DFT results

According to DFT-r2SCAN, Hf₃NiAl₃Si₂ [P-62m, no. 189] has an electric field gradient (EFG) Vzz at hafnium nuclei of 3.32 ×10²¹ V/m², an asymmetry parameter of the electric field gradient at Hf of 0.43, a Hf quadrupolar coupling constant CQ (absolute value) of 271 MHz, a frequency of the uppermost Hf NQR line of 56.9 MHz, an electric field gradient (EFG) Vzz at nickel nuclei of -3.36 ×10²¹ V/m² and an asymmetry parameter of the electric field gradient at Ni of 0.00.

According to DFT-r2SCAN, Co3RuGa4 [Pmmm] has an electric field gradient (EFG) Vzz at ruthenium nuclei of -1.49 ×10²¹ V/m², an asymmetry parameter of the electric field gradient at Ru of 0.46, a Ru quadrupolar coupling constant CQ (absolute value) of 16.6 MHz and a frequency of the uppermost Ru NQR line of 4.78 MHz.